According to r2SCAN, Mg6CuGa (I4/mmm) has an Im ε_inter at ħω = 3 eV of 3.9 and an Im ε_inter at ħω = 5 eV of 1.5.
At the r2SCAN+rVV10 level, Li2TiCl6 (R-3) shows a Ti quadrupolar coupling magnitude of 0.330 MHz, a highest Ti NQR frequency of 0.071 MHz, a principal EFG component V_zz at the Cl site of 7.21 ×10²¹ V/m², an EFG asymmetry parameter η at the Cl site of 0.04, a Cl quadrupolar coupling magnitude of 14.2 MHz and a highest Cl NQR frequency of 7.12 MHz.
According to r2SCAN shifted to the HSE06 gap, NH4AlBP2O8(OH) (P21/c) has a refractive index along the b axis at 589 nm of 1.56, a 589 nm refractive index along an indicatrix axis inclined at 36° to a of 1.56 and a refractive index n for 589 nm light polarised at 21° to the c axis of 1.57.
At the r2SCAN level, half-Heusler LiZnSb shows an electron effective mass of 0.29 mₑ.